r²SCAN+rVV10 run on HfNb2(11-20) surface in P-3m1, 7.1 Å film (remark: doubtful: it includes the strain energy of another functional's geometry) finished: surface energy = 2.24 J/m2